{"compound": "GeAs4Te7", "space_group": "#164", "method": "r²SCAN+rVV10", "energy separation between the two highest valence bands [eV]": 0.23}
{"compound": "ZrMgBa2S5", "space_group": "#36", "method": "r²SCAN+rVV10", "energy separation between the two highest valence bands [eV]": 0.04}
{"compound": "C16H20O2S", "space_group": "#2", "method": "r²SCAN+rVV10", "energy separation between the two highest valence bands [eV]": 0.20}
{"compound": "CrPrO4Cl", "space_group": "#12", "method": "r2SCAN", "energy separation between the two highest valence bands [eV]": 0.28}
{"compound": "C4H2N4S4", "space_group": "#15", "method": "r²SCAN+rVV10", "energy separation between the two highest valence bands [eV]": 0.00}
{"compound": "PtMgLa2O6", "space_group": "#148", "method": "r2SCAN", "energy separation between the two highest valence bands [eV]": 0.19}
{"compound": "CaFe2O4-type Dy2BaS4", "method": "r²SCAN+rVV10", "energy separation between the two highest valence bands [eV]": 0.01}
{"compound": "Na2KAsBr6", "space_group": "#146", "method": "r²SCAN+rVV10", "energy separation between the two highest valence bands [eV]": 0.31}